{"formula": "Cs₂TiGe₃O₉", "sg": "#188", "xc": "r²SCAN+rVV10", "volumetric mass density [g/cm³]": 4.93, "formation energy with respect to competing phases [meV atom⁻¹]": 71, "cohesive energy [eV per atom]": 5.16}
{"formula": "LiI₃", "sg": "#155", "xc": "HSE06", "calculated electronic band gap [eV]": 1.76}